Calculated properties

formula; space group; case; method; result
ordered Zr0.5Ti0.5O2; P-421m, no. 113; -1% uniaxial strain along [001]; r2SCAN+rVV10; "hole effective mass (harmonic mean over directions) 2.359 mₑ; strain energy 1.492 meV per atom; longitudinal stress in uniaxial tension (+) or compression (−) -3.993 GPa"
Ir3Cd7; Im-3m, no. 229; -; SevenNet-l3i5 (machine-learned potential); volume per atom 21.4 Å3/atom
AgCO3; R-3c, no. 167; +3% biaxial strain in the (0001) plane, other dimensions held; DFT-PBEsol; "DOS near EF (about ±0.2 eV) 0.499 states/eV per atom; strain energy 12.16 meV per atom; direction-averaged in-plane stress σip (positive for tension) 5.825 GPa"
BeZnSeTe; Ima2; -; GW (G0W0@PBEsol); theoretical electronic band gap 2.39 eV